Ir3 W1(001) slab (space group Pmmn), 9.6 Å thick film by DFT-HSE06 => density of states within about 0.2 eV of the Fermi level 0.684 states/eV per atom
NP-LaPdSn(001) slab, 11.9 Å thick film by DFT-r2SCAN => density of states within about 0.2 eV of the Fermi level 0.450 states/eV per atom
Hg1 Tl1(110) slab (space group Pm3̄m), 5.3 Å thick film by r2SCAN+SOC => density of states within about 0.2 eV of the Fermi level 0.595 states/eV per atom
LaPdNiSb2 (space group P4/nmm), (100) surface, 9.1 Å film by BEEF-vdW => density of states within about 0.2 eV of the Fermi level 0.611 states/eV per atom